Calculated properties

ZrTaN3 (Pnma), (100) surface, 8.6 Å film by GGA-PBEsol => electron affinity (EA) 4.8 eV
La2WN4 (Fddd), (010) slab, 13.3 Å film by HISS => electron affinity (EA) 2.6 eV